First-principles data

At the hybrid DFT (HSE06) level, an O vacancy filled by one H in amorphous In-Ga-Zn oxide, In:Ga:Zn atomic ratio 2:3:1 (remark: a learned potential made the glass; not checked against measurements) shows a site-to-site standard deviation of the H incorporation energy into the vacancy from H2 gas, per H, q = 0 (empty) and q = +1 (filled), E_F at the CBM of 0.40 eV and a site-to-site standard deviation of the H incorporation energy into the vacancy from H2 gas, per H, q = +2 (empty) and q = +1 (filled), E_F at the CBM of 0.55 eV.

According to DD-PBE0, an O vacancy holding two H in amorphous In-Ga-Zn oxide (In:Ga:Zn = 10:1:1) (remark: a learned potential made the glass; not checked against measurements) has a site-to-site standard deviation of the H incorporation energy into the vacancy from H2 gas, per H, q = 0 (empty) and q = 0 (filled), E_F at the CBM of 0.23 eV and a site-to-site standard deviation of the H incorporation energy into the vacancy from H2 gas, per H, q = +2 (empty) and q = 0 (filled), E_F at the CBM of 0.37 eV.

At the HSE06 (relaxed in HSE06) level, an O vacancy holding two H in amorphous In-Ga-Zn oxide (In:Ga:Zn = 3:1:2) (remark: a learned potential made the glass; not checked against measurements) shows a site-to-site standard deviation of the H incorporation energy into the vacancy from H2 gas, per H, q = 0 (empty) and q = 0 (filled), E_F at the CBM of 0.25 eV and a site-to-site standard deviation of the H incorporation energy into the vacancy from H2 gas, per H, q = +2 (empty) and q = 0 (filled), E_F at the CBM of 0.23 eV.

At the HSE06 (relaxed in HSE06) level, the V_O+H complex in a-InZnO with In:Zn = 1:1 (remark: a learned potential made the glass; not checked against measurements) shows a site-to-site standard deviation of the H incorporation energy into the vacancy from H2 gas, per H, q = 0 (empty) and q = +1 (filled), E_F at the CBM of 0.32 eV and a site-to-site standard deviation of the H incorporation energy into the vacancy from H2 gas, per H, q = +2 (empty) and q = +1 (filled), E_F at the CBM of 0.37 eV.

At the HISS level, an O vacancy binding two H atoms in amorphous In-Ga-O (In:Ga = 1:5) (remark: a learned potential made the glass; not checked against measurements) shows a site-to-site standard deviation of the H incorporation energy into the vacancy from H2 gas, per H, q = 0 (empty) and q = 0 (filled), E_F at the CBM of 0.13 eV and a site-to-site standard deviation of the H incorporation energy into the vacancy from H2 gas, per H, q = +2 (empty) and q = 0 (filled), E_F at the CBM of 0.39 eV.

At the DD-PBE0 level, hydrogen-occupied oxygen vacancy (one H) in amorphous InGaZnO4 (remark: a learned potential made the glass; not checked against measurements) shows a site-to-site standard deviation of the H incorporation energy into the vacancy from H2 gas, per H, q = 0 (empty) and q = +1 (filled), E_F at the CBM of 0.37 eV and a site-to-site standard deviation of the H incorporation energy into the vacancy from H2 gas, per H, q = +2 (empty) and q = +1 (filled), E_F at the CBM of 0.44 eV.

At the hybrid DFT (HSE06) level, an O vacancy holding two H in amorphous Ga-Zn oxide (Ga:Zn = 1:1) (remark: a learned potential made the glass; not checked against measurements) shows a site-to-site standard deviation of the H incorporation energy into the vacancy from H2 gas, per H, q = 0 (empty) and q = 0 (filled), E_F at the CBM of 0.27 eV and a site-to-site standard deviation of the H incorporation energy into the vacancy from H2 gas, per H, q = +2 (empty) and q = 0 (filled), E_F at the CBM of 0.31 eV.

According to hybrid DFT (HSE06), an O vacancy binding two H atoms in amorphous Ga-Zn-O (Ga:Zn = 2:1) (remark: a learned potential made the glass; not checked against measurements) has a site-to-site standard deviation of the H incorporation energy into the vacancy from H2 gas, per H, q = 0 (empty) and q = 0 (filled), E_F at the CBM of 0.13 eV and a site-to-site standard deviation of the H incorporation energy into the vacancy from H2 gas, per H, q = +2 (empty) and q = 0 (filled), E_F at the CBM of 0.21 eV.

According to hybrid DFT (HSE06), an O vacancy binding two H atoms in amorphous Ga-Zn-O (Ga:Zn = 1:2) (remark: a learned potential made the glass; not checked against measurements) has a site-to-site standard deviation of the H incorporation energy into the vacancy from H2 gas, per H, q = 0 (empty) and q = 0 (filled), E_F at the CBM of 0.24 eV and a site-to-site standard deviation of the H incorporation energy into the vacancy from H2 gas, per H, q = +2 (empty) and q = 0 (filled), E_F at the CBM of 0.31 eV.